| Formula | Space group | Method | Result | expt. |
|---|---|---|---|---|
| ThPdGa<sub>5</sub> | P4/mmm | r2SCAN | theoretical density 8.35 g cm⁻³; energy relative to competing phases 50 meV atom⁻¹; cohesive energy per atom 3.96 eV/atom; Fermi-level density of states 0.38 per eV per atom | - |
| crednerite CuMnO<sub>2</sub> | - | r2SCAN+rVV10 | theoretical density 5.53 g cm⁻³; energy relative to competing phases 12 meV atom⁻¹; cohesive energy per atom 4.87 eV/atom | density = 5.3 g/cm³ (crednerite) |
| V<sub>2</sub>Sb | I4/mmm | PBEsol | theoretical density 7.37 g cm⁻³; energy relative to competing phases 99 meV atom⁻¹; Fermi-level density of states 0.55 per eV per atom | - |
| cinnabar (HgS) | P3221 | r2SCAN+rVV10 | theoretical density 8.11 g cm⁻³; energy relative to competing phases -158 meV atom⁻¹; cohesive energy per atom 2.15 eV/atom | density = 8.1 g/cm³ (cinnabar); HgS (phase not stated): cohesive energy = 2.04 eV per atom (298 K) |
| Rb2VO3 | Cmcm | r2SCAN+U | theoretical density 4.39 g cm⁻³; energy relative to competing phases 20 meV atom⁻¹ | - |
| Na<sub>2</sub>AgSc<sub>3</sub>Se<sub>6</sub> | P-31m | r2SCAN+rVV10 | theoretical density 4.74 g cm⁻³; energy relative to competing phases 19 meV atom⁻¹; cohesive energy per atom 4.49 eV/atom | - |
| orthorhombic CaZrO3 | Pnma | r2SCAN+rVV10 | theoretical density 4.65 g cm⁻³; cohesive energy per atom 7.00 eV/atom | density = 4.621 g/cm³ (perovskite type, X-ray cell volume) |
| Sc<sub>5</sub>Se<sub>3</sub> | Pnma | r2SCAN | theoretical density 4.89 g cm⁻³; energy relative to competing phases 134 meV atom⁻¹; cohesive energy per atom 4.71 eV/atom; Fermi-level density of states 0.65 per eV per atom | - |
| ZnGaAsS | Pmn2<sub>1</sub> | r2SCAN | theoretical density 4.74 g cm⁻³; energy relative to competing phases 38 meV atom⁻¹; cohesive energy per atom 3.20 eV/atom | - |
| CaVO<sub>2</sub> | R-3m | r2SCAN | theoretical density 4.46 g cm⁻³; energy relative to competing phases 36 meV atom⁻¹; cohesive energy per atom 5.83 eV/atom | - |
| Cu<sub>2</sub>GaAlSe<sub>2</sub>S<sub>2</sub> | C2 | r2SCAN | theoretical density 4.62 g cm⁻³; energy relative to competing phases 30 meV atom⁻¹; cohesive energy per atom 3.89 eV/atom | - |
| aluminum niobate (AlNbO<sub>4</sub>) | Pbcn | r2SCAN | theoretical density 5.07 g cm⁻³; energy relative to competing phases 17 meV atom⁻¹; cohesive energy per atom 6.64 eV/atom | - |
| Zr3TeCl7 | P3m1 | r2SCAN+rVV10 | theoretical density 3.53 g cm⁻³; energy relative to competing phases 5 meV atom⁻¹; cohesive energy per atom 4.65 eV/atom | - |
| MgHg<sub>3</sub>S<sub>4</sub> | P-43m | r2SCAN+rVV10 | theoretical density 6.32 g cm⁻³; energy relative to competing phases 54 meV atom⁻¹; cohesive energy per atom 2.58 eV/atom | - |
| La5ZnTe4 | I4/m | r2SCAN+rVV10 | theoretical density 6.36 g cm⁻³; energy relative to competing phases 11 meV atom⁻¹; cohesive energy per atom 4.81 eV/atom; Fermi-level density of states 0.49 per eV per atom | - |
| NiAs-type nickel(II) telluride | P6<sub>3</sub>/mmc | r2SCAN | theoretical density 8.33 g cm⁻³; energy relative to competing phases 47 meV atom⁻¹; cohesive energy per atom 3.60 eV/atom; Fermi-level density of states 0.61 per eV per atom | density = 8.5 g/cm³ (NiAs type, X-ray density, X-ray powder diffraction), cohesive energy = 660 kJ/mol (heats of formation) |
| Zr3TiGe4O12 | Pm | r2SCAN | theoretical density 4.83 g cm⁻³; energy relative to competing phases 191 meV atom⁻¹; cohesive energy per atom 6.12 eV/atom | - |
| Sr2GeN2 | P42/mbc | r2SCAN | theoretical density 4.91 g cm⁻³; energy relative to competing phases -12 meV atom⁻¹; cohesive energy per atom 4.23 eV/atom; Fermi-level density of states 0.03 per eV per atom | - |
| SrHfGeO<sub>5</sub> | C2/c | r2SCAN | theoretical density 6.22 g cm⁻³; energy relative to competing phases -16 meV atom⁻¹; cohesive energy per atom 6.30 eV/atom | - |
| ZrOsP | P-62m | r2SCAN+rVV10 | theoretical density 11.35 g cm⁻³; cohesive energy per atom 7.07 eV/atom; Fermi-level density of states 0.67 per eV per atom | - |
| Ho3Ni6Si2 | Im-3m | r2SCAN | theoretical density 9.19 g cm⁻³; energy relative to competing phases -14 meV atom⁻¹; Fermi-level density of states 0.25 per eV per atom | - |
| Ti2GeSi3 | C2221 | PBEsol | theoretical density 4.92 g cm⁻³; energy relative to competing phases 15 meV atom⁻¹; Fermi-level density of states 0.38 per eV per atom | - |
| Hf7WN8 | Fm-3m | r2SCAN+rVV10 | theoretical density 14.17 g cm⁻³; energy relative to competing phases 128 meV atom⁻¹; cohesive energy per atom 7.58 eV/atom; Fermi-level density of states 0.28 per eV per atom | - |
| NiPt<sub>4</sub>Zn<sub>3</sub> | I4/mmm | r2SCAN | theoretical density 15.47 g cm⁻³; energy relative to competing phases 4 meV atom⁻¹; cohesive energy per atom 4.48 eV/atom; Fermi-level density of states 0.32 per eV per atom | - |